First-principles data

## Hf$_{2}$Ag$_{3}$CuP$_{4}$ [Cm]
PBEsol results
remark: doubtful: the cell and its end members may not have kept one structure
energy of mixing from Cu2HfP2 and Ag2HfP2 in the P-3m1 structure: 20.73 meV/atom